First-principles data

Within r²SCAN, nickel replacing cobalt (Ni_Co) in CoSi₄ (#139) (substituted fraction x = 1/5) is found to have a density of states within about 0.4 eV of the Fermi level of 0.275 states/eV per atom.

A neutral Cd vacancy (site 4 of 6) in Cd6Zn2SSe7 (P3m1) (48-atom cell, from the pure elements) was studied in MACE-MPA-0+D3(BJ) (machine-learned potential), where its defect formation energy equals 2.37 eV.